Computed values

Nd2ONBr (P3m1); r2SCAN (remark: 4f levels left out); energy above the convex hull 0.0 meV/atom; density ρ 6.31 g cm⁻³
YFe₄In (F4̄3m); r2SCAN; dip position in the reflection spectrum 700 nm; reflectivity at the dip 48 %
Ru₂TiIn (P4/mmm); r2SCAN; interband imaginary permittivity ε″ at 3 eV 23; interband imaginary permittivity ε″ at 5 eV 11
MgCdCr4O8 (F-43m); r2SCAN+U; average volume of magnesium atoms by Bader partitioning 5.4 Å³; average volume of cadmium atoms by Bader partitioning 15.9 Å³; average volume of chromium atoms by Bader partitioning 7.8 Å³; average volume of oxygen atoms by Bader partitioning 12.6 Å³